- ZnInGaO4 (R3m), W on In's site, ordered model, charge +2, 1 unpaired electron, no free-carrier scattering, 1e20 defects/cm³, averaged over directions: r²SCAN + T-matrix and Boltzmann transport (remark: this method missed its lab check on dopants that give free carriers; the defect's scattering is probably a little low; leaves out scattering by the defect's spin or reorientation; the change in the bonds probably reaches beyond the atoms calculated; the real, disordered material conducts heat much less well) phonon thermal conductivity at room temperature with mean free paths limited to 20 nm by boundary scattering 4.76 W/m-K, phonon thermal conductivity at room temperature with mean free paths limited to 100 nm by boundary scattering 7.68 W/m-K, phonon thermal conductivity at room temperature with mean free paths limited to 1000 nm by boundary scattering 12.2 W/m-K
- 3C-SiC (F-43m), Br on C's site, charge +1, no free-carrier scattering, 1e20 defects/cm³: r²SCAN + T-matrix and Boltzmann transport (remark: this method missed its lab check on dopants that give free carriers; the defect's scattering is probably a little low; may not be converged in the phonon mesh) lattice thermal conductivity κ$_L$ at room temperature including only the force-constant perturbation of the defect 261 W/m-K
- β-gallia, Nb$_{\mathrm{Ga}}$ defect, octahedrally coordinated Ga site, +1 charge state, spin with 1 unpaired electron, without carrier scattering, averaged over crystal directions: r²SCAN + T-matrix and Boltzmann transport (remark: this method missed its lab check on dopants that give free carriers; the defect's scattering is probably a little low; leaves out scattering by the defect's spin or reorientation) phononic thermal conductivity at room temperature with 1 × 10¹⁷ defects per cubic centimeter 18.7 W/m-K, lattice thermal conductivity at room temperature for a defect concentration of 1 × 10¹⁸ cm⁻³ 18.7 W/m-K, phonon contribution to the thermal conductivity at room temperature with 1 × 10¹⁹ defects per cm³ 18.5 W/m-K, lattice heat conductivity for 1 × 10²⁰ defects per cubic centimetre at room temperature 17.0 W/m-K, lattice thermal conductivity at room temperature for a defect concentration of 1 × 10²¹ cm⁻³ 11.7 W/m-K